Calculated properties

Task: estimate the DFT-r2SCAN result for Ni6IrPd [P4/mmm].
Answer: fractional change in magnetic moment per fractional change in volume 0.80 and bulk modulus B 222 GPa

Task: estimate the DFT-r2SCAN result for orthorhombic intermetallic Sc$_{3}$IrZn [Cmcm].
Answer: real part of the relative permittivity at 633 nm -3.7 and imaginary permittivity ε″ at 633 nm 13

Q: What does DFT-r2SCAN give for rhombohedral intermetallic Ba$_{2}$Mg$_{2}$Al$_{15}$ [R$\bar{3}$m]?
A: The interband ε$_{2}$ at 0.5 eV is 197, the interband ε$_{2}$ at 0.75 eV is 105, the interband ε$_{2}$ at 1 eV is 75, the interband ε$_{2}$ at 1.25 eV is 53, the interband ε$_{2}$ at 1.5 eV is 42 and the interband ε$_{2}$ at 2 eV is 27.

Task: estimate the DFT-r2SCAN result for tetragonal zirconium palladium platinum silicide (Zr$_{2}$PdPt$_{3}$Si$_{4}$) [P$\bar{4}$m2].
Answer: ΔE$_{f}$ -0.9 eV atom⁻¹